* monoclinic Au3Sn2Bi [P21/m, #11]: r2SCAN separation of the closest pair of atoms 2.791 Å
* orthorhombic Ga7P3As3Sb [Imm2, #44]: HSE06 theoretical max. energy gap near E_F 1.302 eV, theoretical occupied-unoccupied gap 1.302 eV
* orthorhombic Co2RuNiCu3 [Fmm2, #42]: r2SCAN volume 11.6 Å^3/atom
* orthorhombic La4CoBi2 [Cmmm, #65]: PBEsol+DMFT long-time d-shell moment in the paramagnet (maximum over sites) 0.064 Bohr magnetons, largest instantaneous d-shell magnetic moment 1.380 Bohr magnetons, QP mass enhancement 1.037
* karelianite (divanadium trioxide), indium atom occupying a vanadium lattice site, 1 in every 16 substituted: HSE06 (remark: doubtful: it includes the strain energy of another functional's geometry) substitutional energy 3.44 eV
* Mo2VSe5Te, Al substituting for Mo (next to 4 Se and 2 Te) in a sheet, 1 in 6: HSEsol (remark: doubtful: this k-mesh is coarse for a metal) electron work function 5.47 eV
* monoclinic ordered ZnS0.625Te0.375 [Cm, #8], aluminum atom occupying a zinc lattice site (site 6 of 8), 12.5% Al substitution: HSE06 theoretical max. energy gap near E_F 1.462 eV, theoretical occupied-unoccupied gap 0.000 eV
* tetragonal TiPd12Sn3 [P4/mmm, #123], antimony atom occupying a tin lattice site (site 2 of 2), 1 in every 6 substituted: r²SCAN+D3(BJ)+SOC (remark: doubtful: it includes the strain energy of another functional's geometry) substitutional energy 0.51 eV
* cubic Co2FeSi [Fm-3m, #225], niobium atom occupying an iron lattice site, 1 in every 8 substituted: PBEsol DOS near E_F (about ±0.4 eV) 1.143 states/eV per atom, M_tot per cell 37.39 Bohr magnetons, largest atomic spin magnetic moment 2.683 Bohr magnetons
* monoclinic In3Se2S2 [C2/m, #12], (010) surface, 9.6 Å thick layer: TASK electron work function 4.44 eV
* cubic Mg2Rh6C [Fm-3m, #225], (111) surface, 4.5 Å thick layer: r2SCAN DOS near E_F (about ±0.2 eV) 1.214 states/eV per atom
* monoclinic Mg2ZnCdS4 [Cm, #8]: SevenNet-0 (machine-learned potential) volume 23.1 Å^3/atom